DFT results

HfTa2N [P4/nmm] by r²SCAN-L → formation energy -0.89 eV/atom
C8H4P2 [P21/c] by rVV10 (remark: doubtful: it relaxed to a cell whose proportions differ from the given one's by over 8%) → hole mass (harmonic mean over directions) 1.373 m_e
Pb2Mg2SSe3 [P4mm] by HSE06 → calculated band gap 1.48 eV
Ag2Al2S3Te [C2, No. 5] by r2SCAN (remark: doubtful) → hole mass (harmonic mean over directions) 1.373 m_e